DFT results

(2×1)-reconstructed Si(100) surface with each dimer atom capped by a single H, band of the Si-H stretch of SiH bonded to three Si (2 modes per cell) at the reacting site before the step Si-H* + MoO2Cl2 → Si-MoO2Cl* + HCl, 1.2 nm² cell by r²SCAN+rVV10 -> mean bond length ⟨r⟩ of the stretching bonds 1.493 angstrom, Cartesian force constant of the bonded pair projected onto the bond axis 16.1 eV/Å²
a-SiO2 terminated by OH at an areal density of 4.1 nm⁻², band of the O-H stretch of OH bonded to Si (2 modes per cell) at the reacting site before the step O-H* + HfCl4 → O-HfCl3* + HCl, 1.5 nm² cell by r²SCAN+rVV10 (remark: one small patch, and a learned potential made the glass) -> mean bond length ⟨r⟩ of the stretching bonds 0.960 angstrom, Cartesian force constant of the bonded pair projected onto the bond axis 50.7 eV/Å²
β-Si3N4(0001) (NH2: 6.0 nm⁻², NH: 6.0 nm⁻²), band of the C-C stretch of CH bonded to two C and Hf (the higher in wavenumber of 2 such; 2 modes per cell) at the reacting site after the step N-H* + HfCp(NMe2)3 → N-Hf(C5H5)(NMe2)2* + HNMe2, 1.5 nm² cell by rev-vdW-DF2 (remark: the product may have lower forms) -> mean bond length ⟨r⟩ of the stretching bonds 1.420 angstrom